Calculated properties

1. CuTaO$_{3}$ (#148): r²SCAN shifted to the HSE06 gap refractive index in the long-wavelength limit 2.42, ε$_{∞}$ 5.88, optical constant n at 589 nm 2.62, birefringence Δn at long wavelengths 0.181, Δn at 589 nm 0.216, Abbe's number 7.5
2. SrMg$_{2}$O$_{3}$ (#71): r²SCAN shifted to the HSE06 gap refractive index in the long-wavelength limit 1.76, ε$_{∞}$ 3.11, optical constant n at 589 nm 1.79, birefringence Δn at long wavelengths 0.044, Δn at 589 nm 0.048, Abbe's number 45
3. CdBeTe2 (Pmc21): r²SCAN+rVV10 shifted to the HSE06 gap refractive index in the long-wavelength limit 2.66, ε$_{∞}$ 7.10, optical constant n at 589 nm 2.90, birefringence Δn at long wavelengths 0.072, Δn at 589 nm 0.081, E$_{onset}$ (direct absorption, α = 1/μm) 2.75 eV
4. Cs$_{2}$Cu$_{2}$ThSe$_{4}$ (#12): r²SCAN+rVV10 shifted to the HSE06 gap refractive index in the long-wavelength limit 2.45, ε$_{∞}$ 6.02, optical constant n at 589 nm 2.70, birefringence Δn at long wavelengths 0.228, Δn at 589 nm 0.325, E$_{onset}$ (direct absorption, α = 1/μm) 2.08 eV
5. TlMn(CO$_{3}$)$_{2}$ (#2): r²SCAN+U shifted to the HSE06 gap refractive index in the long-wavelength limit 1.92, ε$_{∞}$ 3.69, optical constant n at 589 nm 2.01, birefringence Δn at long wavelengths 0.336, Δn at 589 nm 0.423, E$_{onset}$ (direct absorption, α = 1/μm) 2.74 eV
6. ordered AlSeI$_{0.5}$Br$_{0.5}$ (#8): r²SCAN+rVV10 shifted to the HSE06 gap refractive index in the long-wavelength limit 2.09, ε$_{∞}$ 4.38, optical constant n at 589 nm 2.17, birefringence Δn at long wavelengths 0.122, Δn at 589 nm 0.135, Abbe's number 21
7. TlTaOBr$_{2}$Cl$_{2}$ (#5): r²SCAN+rVV10 shifted to the HSE06 gap refractive index in the long-wavelength limit 2.20, ε$_{∞}$ 4.85, optical constant n at 589 nm 2.33, birefringence Δn at long wavelengths 0.146, Δn at 589 nm 0.208, Abbe's number 11
8. Sr$_{2}$InSbO$_{6}$ (#12): r²SCAN shifted to the HSE06 gap refractive index in the long-wavelength limit 1.92, ε$_{∞}$ 3.67, optical constant n at 589 nm 1.95, birefringence Δn at long wavelengths 0.021, Δn at 589 nm 0.022, Abbe's number 33
9. Y2NpPuO8 (Pmmm): r²SCAN shifted to the HSE06 gap refractive index in the long-wavelength limit 2.71, ε$_{∞}$ 7.34, optical constant n at 589 nm 3.61, birefringence Δn at long wavelengths 0.705, Δn at 589 nm 2.109, E$_{onset}$ (direct absorption, α = 1/μm) 1.90 eV
10. LaMoBO6 (P21/c): r²SCAN shifted to the HSE06 gap refractive index in the long-wavelength limit 2.01, ε$_{∞}$ 4.02, optical constant n at 589 nm 2.05, birefringence Δn at long wavelengths 0.015, Δn at 589 nm 0.016, Abbe's number 32
11. C$_{18}$H$_{4}$F$_{4}$N$_{4}$S$_{4}$ (#2): r²SCAN+rVV10 shifted to the HSE06 gap refractive index in the long-wavelength limit 2.24, ε$_{∞}$ 5.02, optical constant n at 589 nm 3.13, birefringence Δn at long wavelengths 1.316, Δn at 589 nm 3.035, E$_{onset}$ (direct absorption, α = 1/μm) 2.16 eV
12. AcScWO6 (P-31c): r²SCAN shifted to the HSE06 gap refractive index in the long-wavelength limit 2.04, ε$_{∞}$ 4.17, optical constant n at 589 nm 2.09, birefringence Δn at long wavelengths 0.039, Δn at 589 nm 0.041, Abbe's number 29